Sm2Ni2In (Cmmm, no. 65) was studied in DFT (r2SCAN), where its nearest-neighbour spacing d(Ni–Ni) equals 2.41 Å, its nearest-neighbour Sm–Ni distance equals 2.87 Å and its nearest-neighbour Ni–In distance equals 2.89 Å. Within DFT (r2SCAN), TiNi2 (I4/mmm, no. 139) is found to have a nearest-neighbour Ti–Ni distance of 2.51 Å. DyZnPO (R-3m, no. 166) was studied in DFT (r2SCAN), where its nearest-neighbour Dy–O distance equals 2.24 Å and its nearest-neighbour Zn–P distance equals 2.36 Å. Within DFT (r2SCAN), ZrNbNi6 (P-6m2) is found to have a nearest-neighbour spacing d(Ni–Ni) of 2.44 Å, a nearest-neighbour Nb–Ni distance of 2.59 Å and a nearest-neighbour Zr–Ni distance of 2.59 Å. Within DFT (r2SCAN), Sc2Se (Pnma, no. 62) is found to have a nearest-neighbour Sc–Se distance of 2.75 Å. V4CoRh4 (I4/mmm, no. 139) was studied in DFT (r2SCAN), where its nearest-neighbour V–Co distance equals 2.58 Å and its nearest-neighbour V–Rh distance equals 2.59 Å. Within DFT (r2SCAN), Mg3Cu2 (P-3m1, no. 164) is found to have a nearest-neighbour Mg–Cu distance of 2.60 Å. Within r2SCAN+rVV10, LiPbP (R-3m, no. 166) is found to have a nearest-neighbour Li–P distance of 2.56 Å and a nearest-neighbour Pb–P distance of 2.79 Å. Ca3Fe4Si4 (I-43m, no. 217) was studied in DFT (r2SCAN), where its nearest-neighbour Fe–Si distance equals 2.33 Å and its nearest-neighbour Ca–Si distance equals 3.01 Å. Within r2SCAN+U+rVV10, LiCaMnCl5 (C2/c, no. 15) is found to have a nearest-neighbour Li–Cl distance of 2.29 Å, a nearest-neighbour Mn–Cl distance of 2.35 Å and a nearest-neighbour Ca–Cl distance of 2.66 Å. Within DFT (r2SCAN), Ba3Mg7Al2 (R-3m) is found to have a nearest-neighbour Mg–Al distance of 2.93 Å, a nearest-neighbour spacing d(Mg–Mg) of 3.20 Å, a nearest-neighbour Ba–Al distance of 3.71 Å and a nearest-neighbour Ba–Mg distance of 3.76 Å. BaCaHgSb2 (Cmc2_1, no. 36) was studied in r2SCAN+rVV10, where its nearest-neighbour Hg–Sb distance equals 2.86 Å, its nearest-neighbour Ca–Sb distance equals 3.16 Å and its nearest-neighbour Ba–Sb distance equals 3.47 Å.